{"formula": "Li3AcP2", "sg": "P-3m1, #164", "xc": "r2SCAN meta-GGA", "energy above the convex hull [meV per atom]": 0.0, "cohesive energy Ec [eV/atom]": 3.63, "density [g/cm3]": 4.49, "formation energy per atom including spin-orbit coupling [eV/atom]": -1.122}
{"formula": "PdC10N2H10Cl2", "sg": "P-1, #2", "xc": "r2SCAN+rVV10", "number of electrons in occupied 2p states per N atom": 3.5, "occupied N 2p band center relative to the valence band maximum [eV]": -5.37, "number of electrons in occupied 1s states per H atom": 0.7, "occupied H 1s band center relative to the valence band maximum [eV]": -6.09, "number of electrons in occupied 4d states per Pd atom": 8.7, "occupied Pd 4d band center relative to the valence band maximum [eV]": -1.51}
{"formula": "Zr2TiO6", "sg": "P42/mnm, #136", "xc": "r2SCAN shifted to the HSE06 gap", "threshold energy for direct absorption of 1 per micrometer [eV]": 4.63, "calculated onset–gap separation (E_onset − E_gap) [eV]": 0.44, "threshold energy for direct absorption of 10 per micrometer [eV]": 4.81, "α_direct at λ = 589 nm [per μm]": 0.00, "η_max of an ideal 0.5 μm thick solar cell (direct transitions only) [%]": 0.0}
{"formula": "SmPdZn", "sg": "P-62m", "xc": "r2SCAN meta-GGA", "elastic tensor component C11 [GPa]": 125, "elastic tensor component C12 [GPa]": 69.8, "elastic tensor component C13 [GPa]": 78.6, "elastic tensor component C33 [GPa]": 121, "elastic tensor component C44 [GPa]": 34.0}
{"formula": "Ta3Fe8In", "sg": "P3m1, #156", "xc": "r2SCAN meta-GGA", "plasma energy ħω_p [eV]": 2.07, "rms Fermi velocity ⟨v_F²⟩^(1/2) [×10⁵ m/s]": 1.89, "resistivity–mean free path product (ρλ) [×10⁻¹⁶ Ω m²]": 23.4, "lowest Drude plasma frequency [eV]": 2.01, "largest intraband plasma frequency [eV]": 2.10, "resistivity–mean free path product along the best axis [×10⁻¹⁶ Ω m²]": 23.3}
{"formula": "YScO2Se", "sg": "P21/m, #11", "xc": "r2SCAN meta-GGA", "me* [mₑ]": 0.80}
{"formula": "Ba6AsTe2Br3", "sg": "C2/m, #12", "xc": "r2SCAN+rVV10", "volume per atom [Å³/atom]": 39}
{"formula": "Y2Ga12Al", "sg": "P4/nbm", "xc": "r2SCAN meta-GGA", "number of electrons in occupied 3p states per Al atom": 2.0, "centroid of the occupied Al 3p PDOS (EF = 0) [eV]": -4.26}
{"formula": "BaZn2F6", "sg": "C2/m, #12", "xc": "r2SCAN + SOC", "spin-orbit-induced spin splitting in the valence band [meV]": 0.00, "valence-band spin-splitting constant [eV Å]": 0.00, "spin-splitting energy ΔE (CB) [meV]": 0.00, "k-linear conduction-band spin-splitting coefficient [eV Å]": 0.00}
{"formula": "K2SrBr4", "sg": "Pbam, #55", "xc": "HSE06 hybrid DFT", "calculated minimum direct band gap [eV]": 5.57, "calculated energy gap including spin-orbit interaction [eV]": 5.45, "calculated lowest direct energy gap with spin–orbit effects [eV]": 5.45}
{"formula": "BaAgIn2Sn", "sg": "Imm2", "xc": "r2SCAN meta-GGA", "ΔEf [eV/atom]": -0.5}
{"formula": "Li4Sr3Ge2N6", "sg": "C2/m, #12", "xc": "r2SCAN meta-GGA", "valence-band separation Ev1 − Ev2 [eV]": 0.10}
{"formula": "Rb7TeCl5", "sg": "Cmcm, #63", "xc": "r2SCAN+rVV10", "average Rb Bader charge [e]": 0.83, "average Te Bader charge [e]": -1.49, "average Cl Bader charge [e]": -0.86}
{"formula": "ScSb2", "sg": "Pnma, #62", "xc": "r2SCAN meta-GGA", "DOS at the Fermi level (SOC included) [per eV per atom]": 0.46}
{"formula": "Ga3Cm(BO3)4", "sg": "R32, #155", "xc": "r2SCAN meta-GGA", "average Ga Bader charge [e]": 2.09, "average Bader charge of Cm [e]": 2.22, "average B Bader charge [e]": 2.43, "average O Bader charge [e]": -1.52}
{"formula": "InSeBr", "sg": "C2/m", "xc": "r2SCAN+rVV10", "me* [mₑ]": 0.23}